First-principles data

NbWMo2S8 [Imm2] / rev-vdW-DF2 (remark: doubtful: it includes the strain energy of another functional's geometry) / formation enthalpy: -1.1 eV per atom
Sr2SnTiO6 [#25] / r²SCAN / formation enthalpy: -3.0 eV per atom
ordered AgCl0.25I0.75 [#156] / PBEsol+D3(BJ) (remark: doubtful: it includes the strain energy of another functional's geometry) / formation enthalpy: -0.4 eV per atom
GaB3N3Sb [Pmm2] / PBE+D3(BJ) / formation enthalpy: -0.2 eV per atom
ScB2N3 [P3m1] / PBE / formation enthalpy: -0.7 eV per atom
Cd3HgS3Se [P3m1] / PET-MAD-S 1.6 (machine-learned potential) / formation enthalpy: -0.7 eV per atom
ZrSnSe4, sheet / PBE / formation enthalpy: -0.8 eV per atom
YSc2N3 [#10] / SevenNet-l3i5 (machine-learned potential) / formation enthalpy: -1.8 eV per atom
ordered Na0.5Li0.5Te [#194] / SevenNet-l3i5 (machine-learned potential) / formation enthalpy: -0.7 eV per atom
KFe2As2 [I4/mmm] / MACE-MPA-0 (machine-learned potential) / formation enthalpy: -0.3 eV per atom
Nb2Pt3SSe9 [#156] / PBE+D3(BJ) / formation enthalpy: -0.5 eV per atom
AlB2-type TaB2 / SevenNet-l3i5 (machine-learned potential) / formation enthalpy: -0.7 eV per atom; vs observed: formation enthalpy -209.2 kJ/mol (hexagonal, 298 K)